| crystal | space group | method | net magnetization [μB per atom] |
|---|---|---|---|
| Ta2V3Si | P6_3/mmc | revTPSS | 0.00 |
| diamond-cubic Ge | Fd-3m | r2SCAN+rVV10 | 0.00 |